- OsTlCl6 in R-3m, rhombohedral: r2SCAN+rVV10 calculated band gap 1.12 eV
- In2B2P3Sb in R3m: PET-MAD-S 1.6 (machine-learned potential) elastic constant C44 32.87 GPa, Poisson's ratio (Hill average) 0.280, Vickers hardness (empirical estimate) 6.413 GPa, longitudinal speed of sound in a polycrystal 5.372 km/s, transverse speed of sound in a polycrystal 2.968 km/s, elastic Debye temperature 362.4 K